[rev-vdW-DF2] β-Si3N4(0001) covered with NH2 (6.0 nm⁻²) and NH (6.0 nm⁻²), band of the C-H stretch of CH2 bonded to C and N (the higher in wavenumber of 2 such; one mode per cell) at the reacting site before the step N-Hf(NH2)(NEtMe)2* + NH3 → N-Hf(NH2)2(NEtMe)* + HNEtMe (earlier: Hf(NEtMe)4 binds at N-H and loses NEtMe as HNEtMe, then NH3 replaces the grafted group's NEtMe with NH2, releasing HNEtMe), 1.5 nm² per periodic cell (remark: not checked against measurements): IR intensity per cell from the dynamic dipole normal to the surface = 7.1 km/mol
[PBEsol] α-cristobalite SiO2(101) surface with 4.9 single silanol groups per nm², band of the bend of OH bonded to Hf and Si (one mode per cell) at the reacting site before the step O-HfCl3* + O → O-HfOCl2* + Cl (earlier: HfCl4 binds at O-H and loses Cl as HCl), 1.6 nm² per periodic cell (remark: not checked against measurements): IR intensity per cell from the dynamic dipole normal to the surface = 110 km/mol
[rev-vdW-DF2] a-InGaZnO4 terminated by OH at an areal density of 6.9 nm⁻², band of the Ga-O stretch of OH bonded to Ga and W (mixed with the antisymmetric W-F stretch of F bonded to W; Ga-F stretch of F bonded to Ga and W; one mode per cell) at the reacting site after the step O-H* + WF6 → O-WF5* + HF, 1.2 nm² per periodic cell (remark: not checked against measurements; one small patch, and a learned potential made the glass; the product may have lower forms): IR intensity per cell from the dynamic dipole normal to the surface = 3.9 km/mol
[r2SCAN+rVV10] clean Si(001)-2×1, with its top two layers of Ge, band of the scissor of AsH2 bonded to Ge (one mode per cell) at the reacting site after the step AsH3(g) → AsH2* + H* (at the two atoms of one dimer (bare Ge and bare Ge)), 2.4 nm² per periodic cell (remark: not checked against measurements; the product may have lower forms): IR intensity per cell from the dynamic dipole normal to the surface = 0.3 km/mol
[PBEsol] hydroxylated monoclinic HfO2(-111), with 2.3 terminal OH and 2.3 bridging OH per nm², band of the Mo-O stretch of O bonded to Hf and Mo (one mode per cell) at the reacting site after the step O-MoO2Cl* + H2O → O-MoO2(OH)* + HCl (earlier: MoO2Cl2 binds at O-H and loses Cl as HCl), 1.3 nm² cell (remark: not checked against measurements; the product may have lower forms): IR intensity per cell from the dynamic dipole normal to the surface = 24 km/mol